{"compound": "vanadia", "space_group": "Pbam, orthorhombic", "method": "r2SCAN", "V–O nearest-neighbor distance [Å]": 1.61}
{"compound": "AgAl₅CaPt", "space_group": "Imm2, orthorhombic", "method": "r2SCAN", "λ at the reflectance dip [nm]": 610, "dip reflectance [%]": 55}
{"compound": "K4AgPu3Se8", "space_group": "R-3m", "method": "r2SCAN+rVV10", "m(Ag) [μB]": -0.07, "m(Pu) [μB]": 4.47}
{"compound": "AlCo₂Zr₂", "space_group": "P4/mbm, tetragonal", "method": "r2SCAN with spin–orbit coupling", "magneto-crystalline anisotropy energy density K_MCA [MJ/m³]": -0.42, "MCA energy [meV per magnetic atom]": -0.11}